Calculated properties

the reaction O2* → 2 O* on Ru(0001) precovered with 5.9 CO per nm², 1.02 nm² cell | r²SCAN+rVV10//rev-vdW-DF2 (remark: the same calculation in rev-vdW-DF2 missed its lab check on clean surfaces' barriers; an adsorbed state may be short-lived; no saddle, as the path falls straight to the products) | barrier along the proposed path, relative to the adsorbed reactant: 0.06 eV
reaction Mo(CO)5* → Mo(CO)4* + CO* on Mo/Si-terminated tetragonal MoSi2(110) | r²SCAN+rVV10//rev-vdW-DF2 (remark: the same calculation in rev-vdW-DF2 missed its lab check; a pose with a barely broken bond is lower; the barrier may be far too high, as the path may not begin at the reactant's lowest pose; no saddle, as the path falls straight to the products) | barrier along the proposed path, relative to the adsorbed reactant: 0.27 eV